Computed values

We ran scalar-relativistic Hartree-Fock on an isolated system of one neutral silicon atom and one neutral hafnium atom (lowest electronic state found, relative to the separate atoms) (remark: not checked against measurements) and found that its interaction energy (0.25 Å apart) is 9480.5 eV, its interaction energy (0.3 Å apart) is 6004.7 eV, its interaction energy (0.35 Å apart) is 4005.1 eV, its interaction energy (0.4 Å apart) is 2785.1 eV, its interaction energy (0.45 Å apart) is 1988.1 eV and its interaction energy (0.5 Å apart) is 1438.1 eV.

We ran scalar-relativistic r2SCAN on an isolated system of one neutral scandium atom and one neutral silver atom (lowest electronic state found, relative to the separate atoms) (remark: not checked against measurements) and found that its interaction energy (0.6 Å apart) is 976.8 eV, its interaction energy (0.7 Å apart) is 554.4 eV, its interaction energy (0.8 Å apart) is 323.6 eV, its interaction energy (0.9 Å apart) is 197.1 eV, its interaction energy (1 Å apart) is 124.3 eV and its interaction energy (1.1 Å apart) is 79.92 eV.

We ran scalar-relativistic CCSD(T) on an isolated system of one neutral boron atom and one neutral magnesium atom (lowest electronic state found, relative to the separate atoms) (remark: not checked against measurements) and found that its interaction energy (2.2 Å apart) is -0.285 eV.

When an isolated pair of neutral Cu and Kr atoms (lowest electronic state found, relative to the separate atoms) is calculated with scalar-relativistic Hartree-Fock (remark: not checked against measurements), the interaction energy (1.2 Å apart) is 45.99 eV, the interaction energy (1.3 Å apart) is 30.37 eV, the interaction energy (1.4 Å apart) is 20.21 eV, the interaction energy (1.5 Å apart) is 13.55 eV, the interaction energy (1.6 Å apart) is 9.167 eV and the interaction energy (1.8 Å apart) is 4.401 eV.

When an isolated pair of neutral He and Au atoms (lowest electronic state found, relative to the separate atoms) is calculated with scalar-relativistic PBE0 (remark: not checked against measurements), the interaction energy (0.35 Å apart) is 717.6 eV, the interaction energy (0.4 Å apart) is 506.0 eV, the interaction energy (0.45 Å apart) is 363.4 eV, the interaction energy (0.5 Å apart) is 265.2 eV, the interaction energy (0.6 Å apart) is 147.7 eV and the interaction energy (0.7 Å apart) is 86.29 eV.

When an isolated system of one neutral phosphorus atom and one neutral iodine atom (lowest electronic state found, relative to the separate atoms) is calculated with scalar-relativistic Hartree-Fock (remark: not checked against measurements), the interaction energy (1.2 Å apart) is 71.32 eV, the interaction energy (1.3 Å apart) is 49.09 eV, the interaction energy (1.4 Å apart) is 33.10 eV, the interaction energy (1.5 Å apart) is 21.76 eV, the interaction energy (1.6 Å apart) is 13.87 eV and the interaction energy (1.8 Å apart) is 4.819 eV.

When an isolated system of one neutral molybdenum atom and one neutral rhodium atom (lowest electronic state found, relative to the separate atoms) is calculated with scalar-relativistic Hartree-Fock (remark: not checked against measurements), the interaction energy (1.3 Å apart) is 43.79 eV, the interaction energy (1.4 Å apart) is 27.33 eV, the interaction energy (1.5 Å apart) is 17.48 eV, the interaction energy (1.6 Å apart) is 11.73 eV, the interaction energy (1.8 Å apart) is 6.107 eV and the interaction energy (2 Å apart) is 3.478 eV.

We ran scalar-relativistic MP2 on an isolated system of one neutral iron atom and one neutral xenon atom (lowest electronic state found, relative to the separate atoms) (remark: not checked against measurements) and found that its interaction energy (0.5 Å apart) is 2116.0 eV, its interaction energy (0.6 Å apart) is 1141.0 eV, its interaction energy (0.7 Å apart) is 669.7 eV, its interaction energy (0.8 Å apart) is 417.9 eV, its interaction energy (0.9 Å apart) is 263.9 eV and its interaction energy (1 Å apart) is 164.6 eV.

When an isolated system of one neutral rhodium atom and one neutral silver atom (lowest electronic state found, relative to the separate atoms) is calculated with scalar-relativistic LDA (remark: not checked against measurements), the interaction energy (1.4 Å apart) is 34.18 eV, the interaction energy (1.5 Å apart) is 20.82 eV, the interaction energy (1.6 Å apart) is 12.26 eV, the interaction energy (1.8 Å apart) is 3.295 eV, the interaction energy (2 Å apart) is -0.514 eV and the interaction energy (2.2 Å apart) is -2.061 eV.

When an isolated pair of neutral He and Li atoms (lowest electronic state found, relative to the separate atoms) is calculated with scalar-relativistic CCSD(T) (remark: not checked against measurements), the interaction energy (0.25 Å apart) is 137.8 eV, the interaction energy (0.3 Å apart) is 102.2 eV, the interaction energy (0.35 Å apart) is 77.94 eV, the interaction energy (0.4 Å apart) is 60.39 eV, the interaction energy (0.45 Å apart) is 47.13 eV and the interaction energy (0.5 Å apart) is 36.90 eV.

When an isolated pair of neutral Ni and Tl atoms (lowest electronic state found, relative to the separate atoms) is calculated with scalar-relativistic Hartree-Fock (remark: not checked against measurements), the interaction energy (0.35 Å apart) is 7995.1 eV, the interaction energy (0.4 Å apart) is 5459.5 eV, the interaction energy (0.45 Å apart) is 3859.2 eV, the interaction energy (0.5 Å apart) is 2784.7 eV, the interaction energy (0.6 Å apart) is 1475.4 eV and the interaction energy (0.7 Å apart) is 818.4 eV.

We ran scalar-relativistic MP2 on an isolated neutral Pd–Pd atom pair (lowest electronic state found, relative to the separate atoms) (remark: not checked against measurements) and found that its interaction energy (1.6 Å apart) is 12.62 eV, its interaction energy (1.8 Å apart) is 3.788 eV, its interaction energy (2 Å apart) is 0.542 eV, its interaction energy (2.2 Å apart) is -0.121 eV and its interaction energy (2.4 Å apart) is -0.350 eV.

We ran scalar-relativistic CCSD(T) on an isolated system of one neutral sulfur atom and one neutral rhodium atom (lowest electronic state found, relative to the separate atoms) (remark: not checked against measurements) and found that its interaction energy (1.3 Å apart) is 20.56 eV, its interaction energy (1.4 Å apart) is 11.06 eV, its interaction energy (1.5 Å apart) is 4.997 eV, its interaction energy (1.6 Å apart) is 1.237 eV, its interaction energy (1.8 Å apart) is -2.548 eV and its interaction energy (2 Å apart) is -3.555 eV.

We ran scalar-relativistic CCSD(T) on an isolated system of one neutral scandium atom and one neutral tin atom (lowest electronic state found, relative to the separate atoms) (remark: not checked against measurements) and found that its interaction energy (2.2 Å apart) is 0.266 eV and its interaction energy (2.4 Å apart) is -0.803 eV.

We ran scalar-relativistic MP2 on an isolated system of one neutral hydrogen atom and one neutral lutetium atom (lowest electronic state found, relative to the separate atoms) (remark: not checked against measurements) and found that its interaction energy (0.7 Å apart) is 40.31 eV, its interaction energy (0.8 Å apart) is 24.12 eV, its interaction energy (0.9 Å apart) is 14.55 eV, its interaction energy (1 Å apart) is 8.547 eV, its interaction energy (1.1 Å apart) is 4.598 eV and its interaction energy (1.2 Å apart) is 1.906 eV.

We ran scalar-relativistic r2SCAN on an isolated system of one neutral helium atom and one neutral tin atom (lowest electronic state found, relative to the separate atoms) (remark: not checked against measurements) and found that its interaction energy (0.35 Å apart) is 604.4 eV, its interaction energy (0.4 Å apart) is 427.6 eV, its interaction energy (0.45 Å apart) is 311.1 eV, its interaction energy (0.5 Å apart) is 232.6 eV, its interaction energy (0.6 Å apart) is 138.8 eV and its interaction energy (0.7 Å apart) is 87.30 eV.

When an isolated system of one neutral lithium atom and one neutral tungsten atom (lowest electronic state found, relative to the separate atoms) is calculated with scalar-relativistic LDA (remark: not checked against measurements; lacks spin-orbit coupling, which matters here), the interaction energy (2.2 Å apart) is -1.642 eV.

When an isolated system of one neutral neon atom and one neutral nickel atom (lowest electronic state found, relative to the separate atoms) is calculated with scalar-relativistic MP2 (remark: not checked against measurements), the interaction energy (1 Å apart) is 41.05 eV, the interaction energy (1.1 Å apart) is 24.85 eV, the interaction energy (1.2 Å apart) is 15.24 eV, the interaction energy (1.3 Å apart) is 9.727 eV, the interaction energy (1.4 Å apart) is 5.615 eV and the interaction energy (1.5 Å apart) is 3.565 eV.

We ran scalar-relativistic Hartree-Fock on an isolated system of one neutral bromine atom and one neutral palladium atom (lowest electronic state found, relative to the separate atoms) (remark: not checked against measurements) and found that its interaction energy (0.3 Å apart) is 9827.7 eV, its interaction energy (0.35 Å apart) is 6605.2 eV, its interaction energy (0.4 Å apart) is 4674.3 eV, its interaction energy (0.45 Å apart) is 3321.1 eV, its interaction energy (0.5 Å apart) is 2365.8 eV and its interaction energy (0.6 Å apart) is 1300.4 eV.

When an isolated system of one neutral ruthenium atom and one neutral platinum atom (lowest electronic state found, relative to the separate atoms) is calculated with scalar-relativistic ωB97M-V (remark: not checked against measurements; lacks spin-orbit coupling, which matters here), the interaction energy (1.8 Å apart) is 2.056 eV, the interaction energy (2 Å apart) is -1.638 eV and the interaction energy (2.2 Å apart) is -2.718 eV.

We ran scalar-relativistic Hartree-Fock on an isolated system of one neutral boron atom and one neutral selenium atom (lowest electronic state found, relative to the separate atoms) (remark: not checked against measurements) and found that its interaction energy (0.1 Å apart) is 11784.7 eV, its interaction energy (0.125 Å apart) is 8152.5 eV, its interaction energy (0.15 Å apart) is 5883.0 eV, its interaction energy (0.2 Å apart) is 3351.3 eV, its interaction energy (0.25 Å apart) is 2107.4 eV and its interaction energy (0.3 Å apart) is 1433.7 eV.

When an isolated system of one neutral strontium atom and one neutral lutetium atom (lowest electronic state found, relative to the separate atoms) is calculated with scalar-relativistic MP2 (remark: not checked against measurements), the interaction energy (1.8 Å apart) is 10.62 eV and the interaction energy (2 Å apart) is 5.768 eV.

We ran scalar-relativistic Hartree-Fock on an isolated system of one neutral sulfur atom and one neutral chromium atom (lowest electronic state found, relative to the separate atoms) (remark: not checked against measurements) and found that its interaction energy (1.8 Å apart) is 1.170 eV and its interaction energy (2 Å apart) is -0.539 eV.

When an isolated system of one neutral selenium atom and one neutral rubidium atom (lowest electronic state found, relative to the separate atoms) is calculated with scalar-relativistic r2SCAN (remark: not checked against measurements), the interaction energy (0.3 Å apart) is 8080.4 eV, the interaction energy (0.35 Å apart) is 5458.2 eV, the interaction energy (0.4 Å apart) is 3796.0 eV, the interaction energy (0.45 Å apart) is 2710.7 eV, the interaction energy (0.5 Å apart) is 2005.5 eV and the interaction energy (0.6 Å apart) is 1115.0 eV.

We ran scalar-relativistic LDA on an isolated system of one neutral zinc atom and one neutral selenium atom (lowest electronic state found, relative to the separate atoms) (remark: not checked against measurements) and found that its interaction energy (0.6 Å apart) is 893.7 eV, its interaction energy (0.7 Å apart) is 523.4 eV, its interaction energy (0.8 Å apart) is 293.9 eV, its interaction energy (0.9 Å apart) is 168.6 eV, its interaction energy (1 Å apart) is 100.2 eV and its interaction energy (1.1 Å apart) is 61.04 eV.

We ran scalar-relativistic CCSD(T) on an isolated system of one neutral beryllium atom and one neutral bismuth atom (lowest electronic state found, relative to the separate atoms) (remark: not checked against measurements) and found that its interaction energy (0.3 Å apart) is 2208.8 eV, its interaction energy (0.35 Å apart) is 1516.3 eV, its interaction energy (0.4 Å apart) is 1072.5 eV, its interaction energy (0.45 Å apart) is 782.5 eV, its interaction energy (0.5 Å apart) is 586.6 eV and its interaction energy (0.6 Å apart) is 347.5 eV.

We ran scalar-relativistic r2SCAN on an isolated system of one neutral xenon atom and one neutral lead atom (lowest electronic state found, relative to the separate atoms) (remark: not checked against measurements) and found that its interaction energy (0.4 Å apart) is 9333.5 eV, its interaction energy (0.45 Å apart) is 6570.2 eV, its interaction energy (0.5 Å apart) is 4787.3 eV, its interaction energy (0.6 Å apart) is 2690.5 eV, its interaction energy (0.7 Å apart) is 1574.2 eV and its interaction energy (0.8 Å apart) is 969.9 eV.

We ran scalar-relativistic ωB97M-V on an isolated pair of neutral O and Ta atoms (lowest electronic state found, relative to the separate atoms) (remark: not checked against measurements) and found that its interaction energy (0.5 Å apart) is 855.3 eV, its interaction energy (0.6 Å apart) is 466.4 eV and its interaction energy (0.7 Å apart) is 258.1 eV.

We ran scalar-relativistic CCSD(T) on an isolated system of one neutral xenon atom and one neutral osmium atom (lowest electronic state found, relative to the separate atoms) (remark: not checked against measurements; lacks spin-orbit coupling, which matters here) and found that its interaction energy (1.2 Å apart) is 143.0 eV, its interaction energy (1.3 Å apart) is 94.41 eV, its interaction energy (1.4 Å apart) is 62.17 eV, its interaction energy (1.5 Å apart) is 41.18 eV, its interaction energy (1.6 Å apart) is 27.42 eV and its interaction energy (1.8 Å apart) is 12.14 eV.

When an isolated pair of neutral Re and Pb atoms (lowest electronic state found, relative to the separate atoms) is calculated with scalar-relativistic PBE0 (remark: not checked against measurements), the interaction energy (0.45 Å apart) is 8058.1 eV, the interaction energy (0.5 Å apart) is 5588.4 eV, the interaction energy (0.6 Å apart) is 2892.4 eV, the interaction energy (0.7 Å apart) is 1614.5 eV, the interaction energy (0.8 Å apart) is 941.9 eV and the interaction energy (0.9 Å apart) is 569.3 eV.

When an isolated system of one neutral zirconium atom and one neutral ruthenium atom (lowest electronic state found, relative to the separate atoms) is calculated with scalar-relativistic Hartree-Fock (remark: not checked against measurements), the interaction energy (1.3 Å apart) is 38.55 eV, the interaction energy (1.4 Å apart) is 22.20 eV, the interaction energy (1.5 Å apart) is 12.41 eV, the interaction energy (1.6 Å apart) is 6.811 eV, the interaction energy (1.8 Å apart) is 2.258 eV and the interaction energy (2 Å apart) is 0.778 eV.

We ran scalar-relativistic ωB97M-V on an isolated pair of neutral Zr and Tc atoms (lowest electronic state found, relative to the separate atoms) (remark: not checked against measurements) and found that its interaction energy (0.3 Å apart) is 10331.7 eV, its interaction energy (0.35 Å apart) is 7001.3 eV, its interaction energy (0.4 Å apart) is 4985.1 eV, its interaction energy (0.45 Å apart) is 3499.2 eV, its interaction energy (0.5 Å apart) is 2510.5 eV and its interaction energy (0.6 Å apart) is 1404.2 eV.